| Crystal | System | Method | Remark | Total spin magnetization in charge state -1 [μ_B] | F–Si bond length, the shortest bond of the F atom, in charge state -1 [Å] | IAO atomic charge of F for the defect in charge state -1 [e] |
|---|---|---|---|---|---|---|
| O vacancy with added F near the interface of nitrided SiO2 on the polar faces of 4H-SiC | 0.6 Å into the amorphous SiO2 from interface 2, the C face, (000-1), of 4H-SiC against nitrided SiO2 | hybrid DFT (HSE06) | one site in one model; its depth differs with its charge | 0.00 | 1.591 | -0.55 |